Simulation summary

Measurements on ScO(OH) (orthorhombic, Cmcm) find a density of 3020 kg/m³. r2SCAN meta-GGA gives alpha-scandium oxyhydroxide (Pnma, #62) a theoretical density of 3.27 g/cm³, a signed distance to the hull of all other phases (positive above) of -7 meV/atom and an energy of cohesion of 5.83 eV atom⁻¹.

Measurements on CdTe (F-43m) find a density of 5.8569 g/cm³ (sphalerite, 298 K, X-ray density) and a cohesive energy of 2.08 eV per atom (zincblende). r2SCAN meta-GGA predicts that zinc-blende CdTe (F-43m) has a theoretical density of 5.65 g/cm³, a signed distance to the hull of all other phases (positive above) of -333 meV/atom and an energy of cohesion of 2.24 eV atom⁻¹.

r2SCAN+U predicts that Cu2RaO3 (Cmmm, #65) has a theoretical density of 7.00 g/cm³ and a signed distance to the hull of all other phases (positive above) of 14 meV/atom.

As measured, TiP (P63/mmc) has a density of 4.27 g/cm³ (hexagonal, theoretical density). r2SCAN meta-GGA gives TiP (P63/mmc) a theoretical density of 4.23 g/cm³, a signed distance to the hull of all other phases (positive above) of -178 meV/atom, an energy of cohesion of 5.35 eV atom⁻¹ and a total density of states (TDOS) at E_F of 0.39 per eV per atom.

When SiS2 (Ibam) is measured, the density is 2020 kg/m³ (298 K). rev-vdW-DF2 gives silicon disulfide (SiS2) (P21/c, #14) a theoretical density of 2.24 g/cm³ and a signed distance to the hull of all other phases (positive above) of -412 meV/atom.

revTPSS gives Ta3Al (Cmcm) a theoretical density of 13.89 g/cm³ and a total density of states (TDOS) at E_F of 0.45 per eV per atom.

r2SCAN meta-GGA gives ZnInAsTe (Pmn21) a theoretical density of 5.57 g/cm³ and an energy of cohesion of 2.72 eV atom⁻¹.

r2SCAN+rVV10 predicts that KBaZn4As4 (P4/mmm) has a theoretical density of 5.40 g/cm³, a signed distance to the hull of all other phases (positive above) of 29 meV/atom, an energy of cohesion of 2.83 eV atom⁻¹ and a total density of states (TDOS) at E_F of 0.34 per eV per atom.

Experiment gives Zn (P63/mmc) a cohesive energy of 130.4 kJ/mol. Experiment gives Zn (distorted hcp, P63/mmc) a density of 7.14 g/cm³ (298 K). r2SCAN meta-GGA gives fcc zinc (non-spin-polarized) a theoretical density of 7.57 g/cm³, an energy of cohesion of 1.43 eV atom⁻¹ and a total density of states (TDOS) at E_F of 0.29 per eV per atom.

r2SCAN meta-GGA predicts that yttrium monocarbide (YC) (Fm-3m, #225) has a theoretical density of 5.09 g/cm³, a signed distance to the hull of all other phases (positive above) of 379 meV/atom, an energy of cohesion of 5.95 eV atom⁻¹ and a total density of states (TDOS) at E_F of 0.79 per eV per atom.

r2SCAN meta-GGA gives Ni15MnGe4 (P4/mmm, #123) a theoretical density of 9.19 g/cm³, a signed distance to the hull of all other phases (positive above) of 9 meV/atom, an energy of cohesion of 4.65 eV atom⁻¹ and a total density of states (TDOS) at E_F of 0.56 per eV per atom.

r2SCAN+rVV10 gives Ba3Sn4Bi (I4/mcm) a theoretical density of 6.43 g/cm³, a signed distance to the hull of all other phases (positive above) of 17 meV/atom, an energy of cohesion of 3.69 eV atom⁻¹ and a total density of states (TDOS) at E_F of 0.56 per eV per atom.